DFT results

With DFT-r2SCAN, we obtain for Hf5N5S2 [C2/m] a formation energy per atom of -1.87 eV atom⁻¹.